Simulation summary

crystal	space group	method	largest atomic magnetic moment [Bohr magnetons]	magnetization [T]	ferromagnetic stabilization energy relative to the lowest competing magnetic order [meV per magnetic atom]
trigonal Fe4BaRaO8	P312	r2SCAN+U	3.65	0.00	-349